{"formula": "Ca₄Co₃Ir₃Pb₂", "sg": "R3̄m, #166", "case": "ε_biax = +2% in the (0001) plane", "xc": "PBEsol", "magnetic moment [μB per atom]": 0.27}
{"formula": "HfVF₆", "sg": "Fm3̄m, #225", "xc": "LDA", "magnetic moment [μB per atom]": 0.38}
{"formula": "CaVI₄", "sg": "P2/m, #10", "xc": "rev-vdW-DF2", "magnetic moment [μB per atom]": 0.50}
{"formula": "RbCuGaF6", "sg": "P312", "xc": "r2SCAN", "magnetic moment [μB per atom]": 0.11}